[r2SCAN] Ag1 I3 In2 in #62: density = 5.21 g/cm^3, energy above the convex hull of competing phases = 41 meV/atom, E_coh = 2.35 eV per atom
[r²SCAN, harmonic] Ca1 Hf4 N6 in #63: min. optical phonon freq. at Γ (DFT-r2SCAN, neg. if imag.) = 40 1/cm, maximum Γ-point phonon frequency ω_max (r²SCAN, no non-analytic term correction) = 858 1/cm, r2SCAN minimum phonon frequency ω_min over cell-doubling modes (< 0 if imaginary) = 26 1/cm, wavenumber of the largest imaginary mode at the r²SCAN level (written as negative, 0 if absent) = 0 1/cm, maximum phonon energy ħω_max (r²SCAN) = 858 1/cm, avg. phonon freq. (DFT, r2SCAN) = 355 1/cm
[r²SCAN+rVV10] Li4 Mg1 in #166: V/N = 21.0 A^3/atom
[HSE06 (on a learned potential's structures, which DFT didn't relax again where its forces were small, with any size correction from that potential's own relaxations, and in HSE06's lattice)] Mg2 O3 V1 in #139, ion: Li, by: interstitial, directions: 1: E_m (Li_i, lowest-barrier path, HSE06) = 1.316 eV